DFT results

PBEsol+DMFT predicts that Pt2NiPdSi2 in P-4m2 has a calculated band gap of 0.0 eV.
TASK predicts that Ag2ZnGeSe3S in Cm has a calculated band gap of 0.9 eV.